SiHCl3(ads) → SiHCl2(ads) + Cl(ads) on MoSi2(112) (tetragonal, Si termination, O precoverage 12.1 nm⁻²), 1.24 nm² cell by harmonic transition-state theory on RPBE//rev-vdW-DF2 (remark: the surface itself rearranges; the layer has a lower arrangement that the search missed; may include a further rebuilding of the surface; the barrier may be too low, as DFT didn't follow the whole path) => log10 of the backward rate constant in s⁻¹ (300 °C, per site at unit coverages) 2.8
the reaction CH3* → CH2* + H* on Al-terminated Al3Ti(110) precovered with 8.6 CH3 per nm², 1.4 nm² cell by harmonic transition-state theory on RPBE//rev-vdW-DF2 (remark: the surface itself rearranges; the layer rearranges into a lower form than its reference; an adsorbed state may be short-lived; the layer has a lower arrangement that the search missed; the layer is metastable; only an estimate, as no saddle converged; may be too fast, as any rise to the separated fragments isn't counted) => log10 of the backward rate constant in s⁻¹ (300 °C, per site at unit coverages) 4.5
reaction Ir(MeCp)* + O* → Ir(cyclo[C(CH2)CHCHCHCH])* + OH* on Ir(100) by harmonic transition-state theory on RPBE//rev-vdW-DF2 (remark: an adsorbate's ring lies on the surface, and has nearly left its metal) => log10 of the backward rate constant in s⁻¹ (300 °C, per site at unit coverages) 6.5
the reaction BH2N(C(CH3)(NCH3))(CH3)* → BHN(C(CH3)(NCH3))(CH3)* + H* on Ru(10-11) by harmonic transition-state theory on RPBE//rev-vdW-DF2 => log10 of the backward rate constant in s⁻¹ (300 °C, per site at unit coverages) 8.4, log10 of the reaction probability per collision from the gas (300 °C) 0.0
scission of surface-bound Al(CH3)3Cl into surface-bound Al(CH3)2Cl and CH3 on W(110) by harmonic transition-state theory on rev-vdW-DF2 (remark: this method missed its lab check on barriers) => log10 of the backward rate constant in s⁻¹ (300 °C, per site at unit coverages) 9.7
reaction Si3H8* → SiH3SiH2SiH2* + H* on Si-terminated CoSi2(111) precovered with 1.3 iPr-amd per nm², 1.49 nm² cell, iPr-amd: N,N'-diisopropylacetamidinate by harmonic transition-state theory on RPBE//rev-vdW-DF2 => log10 of the backward rate constant in s⁻¹ (300 °C, per site at unit coverages) 3.9, log10 of the reaction probability per collision from the gas (300 °C, if the layer doesn't block it) -20.9
SiH2F(ads) → SiHF(ads) + H(ads) on NiSi(010) (Ni/Si termination, b < a < c) by harmonic transition-state theory on RPBE//rev-vdW-DF2 (remark: the saddle has no imaginary mode on a rigid slab; the barrier may be too low, as DFT didn't follow the whole path) => log10 of the backward rate constant in s⁻¹ (300 °C, per site at unit coverages) 6.7
the reaction NiCp(NO)* → Ni(cyclo[CCHCHCHCH])(NO)* + H* on Ni-terminated δ-Ni2Si(100) (axes b < a < c) precovered with 15.3 Si per nm², 1.05 nm² cell by harmonic transition-state theory on rev-vdW-DF2 (remark: this method missed its lab check on clean surfaces' barriers; the surface itself rearranges; an adsorbed state may be short-lived; a lower path, on which other bonds change too, may exist) => log10 of the backward rate constant in s⁻¹ (300 °C, per site at unit coverages) -8.9
the reaction AlH(CH3)2* → AlH(CH3)* + CH3* on Al/Rh-terminated RhAl(110) precovered with 15.8 Rh per nm², 1.01 nm² cell by harmonic transition-state theory on r2SCAN+rVV10//rev-vdW-DF2 (remark: the same calculation in rev-vdW-DF2 missed its lab check on clean surfaces' barriers; a bond is so stretched that an adsorbate may be little more than its pieces; a pose with a barely broken bond is lower; an adsorbed state may be short-lived; the barrier may be far too high, as the top wasn't joined to the reactant; no saddle, as the path falls straight to the products) => log10 of the backward rate constant in s⁻¹ (300 °C, per site at unit coverages) 4.4
the reaction Al(hfac)I2* → Al(hfac)I* + I* on Al/Cu-terminated θ-CuAl2(101), hfac: hexafluoroacetylacetonate by harmonic transition-state theory on RPBE//rev-vdW-DF2 => log10 of the backward rate constant in s⁻¹ (300 °C, per site at unit coverages) 5.4, log10 of the reaction probability per collision from the gas (300 °C) -8.3
RuH2(PF3)* fragmentation step giving RuH2* + PF3* on a RuAl(110) slab with an Al/Ru mixed termination by harmonic transition-state theory on rev-vdW-DF2 (remark: this method missed its lab check on barriers; the saddle has no imaginary mode on a rigid slab) => log10 of the backward rate constant in s⁻¹ (300 °C, per site at unit coverages) 10.8
the reaction H2O* + O* → 2 OH* on Rh(100) by harmonic transition-state theory on r2SCAN+rVV10//rev-vdW-DF2 (remark: the same calculation in rev-vdW-DF2 missed its lab check on barriers; a lower minimum than the products' lies just after the saddle; the saddle is mainly another motion than the bond's breaking) => log10 of the backward rate constant in s⁻¹ (300 °C, per site at unit coverages) 9.4
reaction SiH2Cl2* → SiH2Cl* + Cl* on Ru/Si-terminated CsCl-type RuSi(110) with 6.2 CO per nm² preadsorbed, 0.97 nm² cell by harmonic transition-state theory on RPBE//rev-vdW-DF2 (remark: the surface itself rearranges) => log10 of the backward rate constant in s⁻¹ (300 °C, per site at unit coverages) 3.9
PF3* → PF2* + F* on the Al-terminated Ni2Al3(10-11) surface by harmonic transition-state theory on rev-vdW-DF2 (remark: this method missed its lab check on barriers; no saddle, as the path falls straight to the products; further bonds break past the saddle) => log10 of the backward rate constant in s⁻¹ (300 °C, per site at unit coverages) 6.3, log10 of the reaction probability per collision from the gas (300 °C) 0.0
BBr2(ads) → BBr(ads) + Br(ads) on the Mo(110) surface by harmonic transition-state theory on RPBE//rev-vdW-DF2 (remark: no saddle, as the path falls straight to the products; a reactant or product has no intact minimum) => log10 of the backward rate constant in s⁻¹ (300 °C, per site at unit coverages) 0.8
scission of surface-bound Pt(CH2)(CH3)(CO)2 into surface-bound Pt(CH3)(CO)2 and CH2 on Pt(111) by harmonic transition-state theory on rev-vdW-DF2 (remark: this method missed its lab check on barriers; a ligand is bound by another atom than usual; the barrier may be far too high, as the path may not begin at the reactant's lowest pose) => log10 of the backward rate constant in s⁻¹ (300 °C, per site at unit coverages) 8.7
reaction Al(CH3)3* → Al(CH3)2* + CH3* on Al-terminated γ-TiAl(110) precovered with 3.7 CH3CH(CH3)O per nm², 1.37 nm² cell by harmonic transition-state theory on RPBE//rev-vdW-DF2 (remark: the layer rearranges into a higher form than its reference, and a lower one may exist; the search may have missed a lower arrangement of the layer; the barrier may be far too high, as the top wasn't joined to the reactant; no saddle, as the path falls straight to the products) => log10 of the backward rate constant in s⁻¹ (300 °C, per site at unit coverages) -0.9, log10 of the reaction probability per collision from the gas (300 °C, if the layer doesn't block it) -24.4
reaction C2H4* → 2 CH2* on Si-terminated PtSi(011) (axes b < a < c) precovered with 15.8 Si per nm², 1.58 nm² cell by harmonic transition-state theory on r2SCAN+rVV10//rev-vdW-DF2 (remark: the same calculation in rev-vdW-DF2 missed its lab check on clean surfaces' barriers; the barrier may be too high, as the path starts above the reactants' lowest state; the surface itself rearranges; the search may have missed a lower arrangement of the layer) => log10 of the backward rate constant in s⁻¹ (300 °C, per site at unit coverages) -8.9, log10 of the reaction probability per collision from the gas (300 °C) -8.5
surface reaction SiH2I2* → SiHI2* + H* over IrSi(011), Si-terminated, axes b < a < c, with a preadsorbed Ir density of 19.1 per nm², 1.57 nm² cell by harmonic transition-state theory on optB88-vdW//rev-vdW-DF2 (remark: the same calculation in rev-vdW-DF2 missed its lab check on clean surfaces' barriers; the surface itself rearranges; an adsorbed state may be short-lived; the saddle has no imaginary mode on a rigid slab) => log10 of the backward rate constant in s⁻¹ (300 °C, per site at unit coverages) -6.0
the reaction SiH2I2* → SiHI2* + H* on Co/Si-terminated CoSi(100) precovered with 8.5 Cl per nm², 1.17 nm² cell by harmonic transition-state theory on rev-vdW-DF2 (remark: this method missed its lab check on clean surfaces' barriers; the surface itself rearranges; the layer rearranges into a higher form than its reference, and a lower one may exist) => log10 of the backward rate constant in s⁻¹ (300 °C, per site at unit coverages) 9.0
the reaction AlH(CH3)2* → AlH(CH3)* + CH3* on Al/Ni-terminated NiAl(110) precovered with 7.5 Cl per nm², 0.94 nm² cell by harmonic transition-state theory on RPBE//rev-vdW-DF2 => log10 of the backward rate constant in s⁻¹ (300 °C, per site at unit coverages) 4.8, log10 of the reaction probability per collision from the gas (300 °C, if the layer doesn't block it) -6.1
reaction TaH(NH3)Cp2* → Ta(NH3)Cp2* + H* on N-terminated ε-TaN(10-11) by harmonic transition-state theory on rev-vdW-DF2 (remark: this method missed its lab check on barriers; the barrier may be far too high, as the path may not begin at the reactant's lowest pose) => log10 of the backward rate constant in s⁻¹ (300 °C, per site at unit coverages) -1.2
Si2H6* + I* → SiH3SiH2* + HI* on Si-terminated NbSi2(10-12) with an I precoverage of 5.2 per nm², 1.53 nm² cell by harmonic transition-state theory on rev-vdW-DF2 (remark: this method missed its lab check on clean surfaces' barriers; the layer rearranges into a higher form than its reference, and a lower one may exist; the barrier may be too high, as the path starts above the reactants' lowest state) => log10 of the backward rate constant in s⁻¹ (300 °C, per site at unit coverages) -10.5
the reaction Co(tmeda)Cl2* + Si(CH3)3* → Co(tmeda)Cl* + SiCl(CH3)3* on Co(0001), tmeda: tetramethylethylenediamine by harmonic transition-state theory on RPBE//rev-vdW-DF2 (remark: a pose with a barely broken bond is lower; the barrier may be far too high, as the path may not begin at the reactant's lowest pose; the path may not begin at the reactant's pose; only an estimate, as no saddle converged) => log10 of the backward rate constant in s⁻¹ (300 °C, per site at unit coverages) -0.9